Calculated properties

When Cl_ad on the Si-terminated NbSi2(10-12) slab already bearing 3.9 N(CH3)2 adsorbates per nm² (periodic surface cell of 1.53 square nanometres) is calculated with r2SCAN+rVV10//rev-vdW-DF2 (remark: the same calculation in rev-vdW-DF2 missed its lab check on clean surfaces; the surface itself rearranges), the E_ad (negative = bound) is -3.72 eV and the change in E_ads with respect to the pristine surface (positive = less strongly bound) is 0.09 eV.
When interstitial hydrogen near the 4H-SiC(1-100)/SiO2 interface (5.6 Å deep in the amorphous SiO2 measured from interface #2, number of O bonds 1 for charge +1 e and 1 for charge -1 e) is calculated with HSE06 (remark: one site in one model; the H stays a proton, with its electrons on the stack's own atoms), the spin-only total magnetic moment of the supercell, charge state 0 is 1 μB, the shortest bond length of the H atom, to O, charge state 0 is 0.959 Å, the IAO-based partial atomic charge on H at total charge 0 is 0.41 e and the max. Hirshfeld spin per atom (Si, q = 0) is 0.61 μB.
When an As atom occupying an O lattice site in c-indium oxide (q = +3, As displaced from the lattice site on relaxation, similar to a vacancy–interstitial complex) is calculated with HSE06, the shortest As–O distance among the neighbors of As and of its initial site is 1.81 Å, the stretching constant k(As–O) for the nearest O among atoms neighboring As or its starting site is 16.4 eV/Å², the d(As–O) for the 2nd closest O neighboring As or its starting site is 1.83 Å, the longitudinal force constant between As and the 2nd nearest of the O atoms neighboring it or its starting site is 15.4 eV/Å², the shortest As–In distance among the neighbors of As and of its initial site is 2.53 Å and the stretching constant k(As–In) for the nearest In among atoms neighboring As or its starting site is 9.4 eV/Å².
When a bilayer of SnSSe (S-Sn-Se from the bottom) on PtSe2 in AbC AbC stacking (sites lettered from the bottom, anions in capitals, strained to a common lattice) is calculated with rev-vdW-DF2 (remark: not checked against measurements), the electrostatic potential difference (vacuum above minus vacuum below) is 271.0 mV, the in-plane rigid-layer mode frequency is 22.7 cm-1 and the interlayer breathing frequency ω_LB in the rigid-layer model is 26.0 cm-1.
We ran harmonic transition-state theory on rev-vdW-DF2 on the reaction Ir(C2H4)2(Cp)* → Ir(C2H4)(Cp)* + C2H4* on Ir(111) precovered with 7.4 O per nm² (periodic surface cell of 1.61 square nanometres) (remark: this method missed its lab check on clean surfaces' barriers; the barrier may be far too high, as the path may not begin at the reactant's lowest pose; DFT didn't follow the whole path; may be too fast, as any rise to the separated fragments isn't counted) and found that its log₁₀ of the forward rate constant k_f (s⁻¹) at 200 °C is 0.2, its log₁₀ of the forward rate constant k_f (s⁻¹) at 300 °C is 2.6 and its log₁₀ of the forward rate constant k_f (s⁻¹) at 400 °C is 4.3.
When hydroxylated monoclinic ZrO2(001) with 7.5 μ-OH per nm², after adsorbing 7.5 HCl/nm² (in-plane supercell area: 1.07 nm2) is calculated with rev-vdW-DF2//r2SCAN+rVV10 (remark: a rebuilt layer, which a real surface needn't reach), the shift of the vacuum level from the unmodified surface, relative to the potential deep in the slab is 1.16 eV.
We ran r2SCAN on a K atom occupying a B lattice site in cubic boron arsenide (remark: this charge state isn't settled) and found that its net atomic charge of K from Bader analysis, defect charge state +2 is 0.65 e and its net atomic charge of K from Bader analysis, defect charge state +1 is 0.60 e.
When a Si atom occupying a P lattice site in gallium phosphide (GaP) (lowest-energy configuration for each charge state) is calculated with r2SCAN (remark: not checked against measurements), the relaxation volume in charge state -1 with the Fermi level at the valence band maximum is 3.7 Å^3, the Ω_rel for q = -1 with E_F at the conduction-band minimum is 6.8 Å^3, the change in formation energy per unit tensile biaxial strain in the (001) plane for charge state -1 with the Fermi level at the valence band maximum is -23 meV/% and the strain derivative of the defect formation energy under uniaxial tension along [110], charge state -1, Fermi level at the VBM is -11 meV/%.